DFT results

HISS gives Ca3Cd [Pm-3m, #221] an average DOS within approximately ±0.2 eV of the Fermi level of 0.719 states/eV per atom.